First-principles data

Q: What does r2SCAN+rVV10 give for rubidium dichloroiodide (RbICl₂) (Pa3̄, cubic)?
A: The electron band mass is 4.78 m0.

Q: What does time-dependent LDA give for Os2AlSi (P21)?
A: The main peak position of the TDDFT energy-loss function is 23.9 eV.

Task: estimate the DFT-PBEsol result for Cs2Pd3Bi3 (P-6m2).
Answer: ρ_calc 7.50 g cm⁻³ and DOS at EF 0.48 per eV per atom

Task: estimate the anisotropic Eliashberg theory in PBEsol result for LiHg3 (Pm-3m).
Answer: superconducting critical temperature Tc (anisotropic Migdal–Eliashberg) 2.7 K
Measurements on LiHg3 (DO_19, P63/mmc) find a superconducting temperature of 1.7 K.

Q: What does DFT-HSE06 give for BaNaPO₄ (P3m1, trigonal)?
A: The calculated direct band gap is 6.49 eV.

Q: What does DFT-r2SCAN give for Ga₄In₂O₉ (C2/m, monoclinic)?
A: The ρ_calc is 6.17 g cm⁻³, the ΔE vs. competing phases is 9 meV per atom and the cohesive energy per atom is 4.78 eV atom⁻¹.

Task: estimate the r2SCAN+D4 result for 1T-TiTe2 (P-3m1).
Answer: width of the photon-energy interval showing hyperbolic behaviour 0.00 eV, CIELAB chroma C*ab 4, L* colour parameter 65, a* -1, b* component in CIE L*a*b* color space -4 and plasma energy (minimum over polarisation directions) 1.68 eV

Q: What does DFT-r2SCAN give for SnTl₄O₄ (I4₁/a, tetragonal)?
A: The average volume per atom is 25 Å³/atom.